| compound | symmetry | functional | CIELAB lightness L* | CIELAB red-green coordinate a* | CIELAB yellow-blue coordinate b* | CIELAB chroma |
|---|---|---|---|---|---|---|
| hexagonal Zr6RhGe2 | P-62m, no. 189 | DFT (r2SCAN) | 78 | -3 | 3 | 4 |
| monoclinic Y2HfAu6 | C2/m, no. 12 | DFT (r2SCAN) | 76 | -1 | 7 | 7 |
| tetragonal TiV2Re3 | P4/mmm, no. 123 | DFT (r2SCAN) | 78 | 0.00 | 1 | 1 |
| orthorhombic Ca3RhIn | Fmmm, no. 69 | DFT (r2SCAN) | 81 | 0.00 | 8 | 8 |
| tetragonal BaNiPdAs2 | I-4m2, no. 119 | DFT (r2SCAN) | 61 | 6 | -4 | 7 |
| Y2Zn3In | Fmmm | DFT (r2SCAN) | 73 | 7 | 12 | 14 |
| tetragonal BaAg2In2 | I4/mmm, no. 139 | DFT (r2SCAN) | 88 | -1 | 15 | 15 |
| hexagonal Ta2Fe3Sn | P63/mmc, no. 194 | DFT (r2SCAN) | 78 | -2 | 3 | 4 |
| Ba2Pd5Ga4 | Fmmm | DFT (r2SCAN) | 80 | -2 | 17 | 17 |
| rhombohedral Y2Ag3Cd3 | R3m, no. 160 | DFT (r2SCAN) | 74 | 12 | 6 | 13 |
| orthorhombic TaCoNiRh | Pmmm, no. 47 | DFT (r2SCAN) | 84 | 0.00 | 1 | 1 |
| tetragonal Y2PdAu | P4/mmm, no. 123 | DFT (r2SCAN) | 72 | -4 | 20 | 20 |
| rhombohedral Sc2RhZn16 | R3m, no. 160 | DFT (r2SCAN) | 79 | 2 | 0.00 | 2 |
| tetragonal SrPtSn2Ge | I4mm, no. 107 | DFT (r2SCAN) | 79 | 1 | -3 | 3 |
| monoclinic IrCu2Zn2 | C2/c, no. 15 | DFT (r2SCAN) | 80 | 3 | 5 | 6 |
| tetragonal PaCo3P | I4mm, no. 107 | DFT (r2SCAN) | 82 | -1 | 0.00 | 1 |